First-principles data

formula; space group; case; functional; remark; CBM effective mass [m₀]
YBiO2Se; Cmcm; -1.2% (100) biaxial strain; DFT-HSE06; -; 0.55
KLiSn4Cl10; I422; pressurized to 4.5 GPa; DFT-r2SCAN; -; 0.46
monoclinic ZrO2; P21/c; -1.5% uniaxial strain along [001]; DFT-r2SCAN; doubtful; 1.47
Mn2HgS2Te; Imm2; -; DFT-r2SCAN; "not the ground state; doubtful"; 0.82